Computed values

crystal, symmetry, method, result
Ba4TiSn3O12, Im-3m, HSE06, calculated band gap 4.14 eV
YRhP, P6_3/mmc, r2SCAN, density 6.65 g/cm³; energy above competing phases 37 meV/atom; cohesive energy 5.69 eV/atom; states at Fermi level 0.56 per eV per atom
LiMg2TcN4, Pc, "r2SCAN with independent particles and HSE06's gap, at 589 nm", "birefringence at 589 nm, if that lies below the direct gap 0.058; refractive index at 589 nm, if that lies below the direct gap 2.59"
CsNbO2F2, P4/mmm, DD-r2SCANH with spin-orbit coupling, calculated band gap 3.81 eV
KMg4BiAs2, P4/mmm, r2SCAN, energy of formation -0.64 eV per atom
MgAs2O6, P-31m, r2SCAN, electronic permittivity by r2SCAN 3.45
CaMgOsH6, F-43m, HSE06, calculated least direct gap 4.27 eV
RbNaZnTe2, C2/m, r2SCAN, calculated band gap 2.50 eV
AcMgGeH, P-6m2, HSE06, calculated least direct gap 1.00 eV; density 6.63 g/cm³; energy above competing phases -78 meV/atom
Rb2Nb2OSe5, P2_1, r2SCAN+rVV10, calculated least direct gap 1.20 eV
MgZnGe2O6, R3, "a calculation of effective masses (r2SCAN on HSE06's structure, without spin-orbit coupling)", distance from the holes' edge to the other spin's 0.00 eV
K8Li6Be6GeF30, P3, r2SCAN+rVV10, static permittivity 4.3